Simulation summary

| Compound | Symmetry | System | Functional | Remark | Surface energy [J m-2] |
|---|---|---|---|---|---|
| CuVO3 | Cm | (010) surface, 11.0 Å film | HSE | doubtful: it includes the strain energy of another functional's geometry | 0.92 |
| Ta2C(10-10) surface | P-31m | 12.4 Å thick film | r2SCAN+SOC | doubtful: it includes the strain energy of another functional's geometry | 3.53 |